Calculated properties

amorphous InGaZnO4 of low density (5.53 g/cm³), H atom (of a hydroxyl; nearest O at 0.964 and 2.50 Å; its O has In at 2.15 Å (which has 6 O), In at 2.19 Å (6 O), In at 2.48 Å (6 O)) at interstitial H (charge +1; as a hydroxyl; nearest metals In at 2.6 Å, Zn at 2.7 Å, In at 2.8 Å, Ga at 3.0 Å and In at 3.1 Å) by LAK on r2SCAN geometries (remark: such values missed their lab check, which had only other elements; a learned potential made the glass) -> quadrupole coupling C_Q of ²H 0.309 MHz, field-gradient asymmetry η 0.03